transition-state theory on RPBE with PBEsol's prefactor predicts that a Ta adatom on Ru(10-10) (remark: the same calculation in r2SCAN+rVV10 missed its lab check on barriers; the slab's magnetism may be an artefact) has a rate per path of hopping in the second easiest direction (25 °C) of 1.1e-09 s⁻¹, a rate per path of hopping in the second easiest direction (100 °C) of 1.9e-05 s⁻¹, a rate per path of hopping in the second easiest direction (250 °C) of 1.3 s⁻¹ and a rate per path of hopping in the second easiest direction (400 °C) of 610 s⁻¹.
RPBE//r2SCAN+rVV10 predicts that the etch step (*Ge)2SiCl2 → the surface without it + SiCl2(g) (SiCl2 leaving; once the site has reacted with 1 HCl) on chlorine-passivated Si0.5Ge0.5(100)-2×1 surface with a single Cl bonded to every dimer atom (at the Si that starts bonded to Cl at 2.05, Cl at 2.07, Ge at 2.40 and Ge at 2.41 Å, whose 2.41 Å bond breaks, whose 2.40 Å bond breaks, 1.22 nm² cell) (remark: r2SCAN+rVV10 missed its lab check on desorption; includes the strain of a crowded layer; one random arrangement of the alloy) has a reaction energy (to the separated products) of 0.68 eV and a desorption energy of the gaseous product of -0.26 eV.
PBE0-D3(BJ)/SMD//B3LYP-D4 gives Zr–O bond cleavage in Zr(OH)3-OZr(OH)3 (a cluster model of ZrO2) by HF2⁻ in aqueous solution (extra explicit waters: 3, etchant: 1 M, path: new group binds to the metal first) (remark: this method missed its lab check; includes the metal's uptake of water; the metal may hold too few waters; forms with a further bridge, which can be much lower, were left out) a Gibbs energy of the product complex relative to the separated reactants (25 °C) of -102.9 kJ/mol.
DFT (PBEsol) predicts that Fe_2 on ML 1T-HfS2 (without surface reaction) (remark: the same calculation in r2SCAN+rVV10 missed its lab check; rests on an intact structure that is metastable against reacting with the surface) has an energy of the heaped or upright form less the flat-lying form of 1.49 eV.